Computed values

Br2 Ge2 H4 O1 (R3m) by r²SCAN+rVV10 => net moment 0.00 μB per atom
Co4 P10 Si2 Sr1 (Pnnm) by r2SCAN meta-GGA => net moment 0.00 μB per atom
thallium copper selenide (TlCu₂Se₂) (I4/mmm) by r2SCAN meta-GGA => density 7.64 g/cm³, energy above competing phases -41 meV/atom, cohesive energy 3.30 eV/atom, states at Fermi level 0.44 per eV per atom
lanthanum praseodymium chloride (LaPrCl₆) (P-6) by r²SCAN+rVV10 => volume 26.0 Å³ per atom
zinc ruthenium sulfide (Zn₃RuS₈) (R-3) by r2SCAN meta-GGA => net moment 0.00 μB per atom
tantalum vanadium phosphide (TaVP) (Pnma) by GGA-PBEsol => volume 13.6 Å³ per atom
monoclinic zinc tungstate by DD-r²SCANH with spin-orbit coupling => excess of the least direct gap over the band gap by DD-r2SCANH 0.04 eV
NaSbTe2 (R-3m) by r²SCAN+rVV10 => volume 31.0 Å³ per atom
thorium osmium phosphide (ThOs₄P₁₂) (Im-3) by r2SCAN meta-GGA => energy of formation -0.73 eV per atom
InF3·3H2O (Pc) by r²SCAN+rVV10 => energy of formation -1.62 eV per atom
calcium zinc oxide (CaZn₄O₅) (I-4) by HSE06 hybrid DFT => energy of formation -1.78 eV per atom
metaboric acid (R-3m) by HSE06 hybrid DFT => computed band gap 9.83 eV
scandium tin carbide (Sc₃SnC) (Pm-3m) by r²SCAN+rVV10 => volume 18.4 Å³ per atom
potassium tetrafluoroindate (Cmc2₁) by r2SCAN meta-GGA => electronic permittivity 2.01, lowest optical vibration at Γ 40 cm⁻¹, highest vibration at Γ, with the longitudinal shift 569 cm⁻¹, mean frequency of the polar vibrations 93 cm⁻¹
Cs1 F2 O6 Rb1 W2 (P1) by r2SCAN meta-GGA => volume 16.1 Å³ per atom
lithium lanthanum telluride (Li₂LaTe₂) (P-3m1) by r2SCAN meta-GGA => volume 27.4 Å³ per atom